[RPBE ΔSCF on r²SCAN+rVV10 geometries] RuAl(110) (clean surface), surface Ru atom (bonded to H, 6 Al and 4 Ru, and to Si of the adsorbate; 0.1 Å above the adsorbate-free surface's top heavy atom; one of 2 alike) beside reacted SiH3(NiPr2) (split into C6H15NSi (on Al and Ru) and 2 × H (on Ru)), coverage 1.00 per nm² (remark: its lab check passed, but had no case like this; other products may be lower): ΔE_B(Ru 3d5/2) relative to the substrate line = 0.26 eV
[r²SCAN ΔSCF on r²SCAN+rVV10 geometries] adsorbate-free Mo(110), Ru atom (in C8H10O2Ru; bonded to 6 C, and to 2 Mo of the surface) of reacted tricarbonyl(2,3-dimethylbutadiene)ruthenium (split into C8H10O2Ru (on Mo) and CO (on Mo)), coverage 0.89 per nm² (remark: not checked against measurements; other products may be lower; less sure for a transition metal in a compound): core-level Ru 3d5/2 binding-energy shift (relative to Ru bonded to 7 C in gaseous Ru(dmbd)(CO)3, after adding the adsorbate-free surface's work function) = -2.36 eV, initial-state part of the Ru 3d5/2 shift (relative to Ru bonded to 7 C in gaseous Ru(dmbd)(CO)3, after adding the adsorbate-free surface's work function) = 0.24 eV, final-state (screening) part of the Ru 3d5/2 shift (relative to Ru bonded to 7 C in gaseous Ru(dmbd)(CO)3, after adding the adsorbate-free surface's work function) = -2.60 eV
[r²SCAN ΔSCF on r²SCAN+rVV10 geometries] adsorbate-free W(110), Ru atom (bonded to 6 C, and to 3 W of the surface) of intact adsorbed Ru(EtCp)2, coverage 0.88 per nm² (remark: not checked against measurements; partly dissociated, with a bond stretched by over 18%; less sure for a transition metal in a compound): core-level Ru 3d5/2 binding-energy shift (relative to Ru bonded to 10 C in gaseous Ru(EtCp)2, after adding the adsorbate-free surface's work function) = -0.80 eV, initial-state part of the Ru 3d5/2 shift (relative to Ru bonded to 10 C in gaseous Ru(EtCp)2, after adding the adsorbate-free surface's work function) = 2.12 eV, final-state (screening) part of the Ru 3d5/2 shift (relative to Ru bonded to 10 C in gaseous Ru(EtCp)2, after adding the adsorbate-free surface's work function) = -2.92 eV
[HSE06 ΔSCF on r²SCAN+rVV10 geometries] Cl-terminated Si(100)-(2×1) (one Cl per dimer atom), Ru atom (in O4Ru; bonded to 4 O, and to Si of the surface) of reacted RuO4 (split into Ru (on Si) and 4 × O (on Si)), coverage 0.85 per nm² (remark: not checked against measurements; other products may be lower; less sure, as electrons probably drifted into a level that the hole pulls down; less sure for a transition metal in a compound): Ru 3d5/2 binding energy shift relative to Ru bonded to 4 O in gas-phase RuO₄ = -11.83 eV
[r²SCAN ΔSCF on r²SCAN+rVV10 geometries] Si0.5Ge0.5(100)-(2×1), with one H on each dimer atom, Ru atom (in O3Ru; bonded to 3 O, and to Ge of the surface) of reacted RuO4 (split into O3Ru (on Ge and Si) and O (on Si)), coverage 0.82 per nm² (remark: not checked against measurements; one random arrangement of the alloy; other products may be lower; less sure, as electrons probably drifted into a level that the hole pulls down; less sure for a transition metal in a compound): Ru 3d5/2 binding energy shift relative to Ru bonded to 4 O in gas-phase RuO₄ = -7.95 eV, final-state contribution to the Ru 3d5/2 core-level shift relative to Ru bonded to 4 O in gas-phase RuO₄ = -3.69 eV
[PBEsol ΔSCF on r²SCAN+rVV10 geometries] clean (010) face of orthorhombic NiSi (Pnma, shortest axis b), Ru atom (bonded to 4 O, and to Ni of the surface) of intact adsorbed RuO4, coverage 0.89 per nm² (remark: not checked against measurements; the thin slab distorts; the surface is metastable, as it has a lower form; partly dissociated, with a bond stretched by over 18%; at best metastable, as a reacted form is lower; about the mean of a spin-split line; less sure for a transition metal in a compound): Ru 3d5/2 binding energy shift relative to Ru bonded to 4 O in gas-phase RuO₄, with the work function of the adsorbate-free surface added = -9.43 eV
[r²SCAN ΔSCF on r²SCAN+rVV10 geometries] Ru(0001), with a quarter layer of O in hcp hollows (2×2), Ru atom (in C7H9Ru; bonded to 5 C, and to O and 4 Ru of the surface) of the adsorbed product of the step Ru(EtCp)2 → Ru(EtCp)* + EtCp*, coverage 0.99 per nm² (remark: not checked against measurements; the product may have lower forms; less sure for a transition metal in a compound): core-level Ru 3d5/2 binding-energy shift (relative to Ru bonded to 10 C in gaseous Ru(EtCp)2, after adding the adsorbate-free surface's work function) = -0.30 eV, initial-state part of the Ru 3d5/2 shift (relative to Ru bonded to 10 C in gaseous Ru(EtCp)2, after adding the adsorbate-free surface's work function) = 2.54 eV, final-state (screening) part of the Ru 3d5/2 shift (relative to Ru bonded to 10 C in gaseous Ru(EtCp)2, after adding the adsorbate-free surface's work function) = -2.84 eV
[RPBE ΔSCF on r²SCAN+rVV10 geometries] pristine C54 TiSi₂(001), Ru atom (in O4Ru; bonded to 4 O, and to Si and 2 Ti of the surface) of reacted RuO4 (split into O3Ru (on Si and Ti) and O (on Si and Ti)), coverage 0.64 per nm² (remark: not checked against measurements; the thin slab distorts; the surface is metastable, as it has a lower form; other products may be lower; less sure for a transition metal in a compound): Ru 3d5/2 binding energy shift relative to Ru bonded to 4 O in gas-phase RuO₄, with the work function of the adsorbate-free surface added = -11.55 eV